{"compound": "amorphous In-Zn-O with In:Zn = 1:5", "system": "Zn atom (bonded to 4 O; 3.92 Å from the defect) at interstitial H (charge -1; as H on metal; nearest metals In at 1.8 Å, Zn at 1.8 Å, Zn at 2.8 Å, Zn at 2.9 Å and Zn at 3.0 Å)", "method": "r2SCAN", "remark": "such values missed their lab check; a learned potential made the glass; usually not the lowest form at this charge", "⁶⁷Zn NMR quadrupolar coupling parameter C_Q [MHz]": -21.6, "asymmetry parameter of the nuclear quadrupole interaction": 0.23}